According to PBEsol, the AgBaBiSe3 (010) surface (P2_1/m, #11) (8.5-Å-thick slab) has an ionization potential of 4.9 eV.

At the rVV10 level, a neutral Te vacancy defect (Vac_Te) (site 1 of 4) in ordered Zr0.75Ti0.25Te2 (C2/m, #12) (24-site supercell) shows a density of states within about 0.4 eV of the Fermi level of 0.572 states/eV per atom.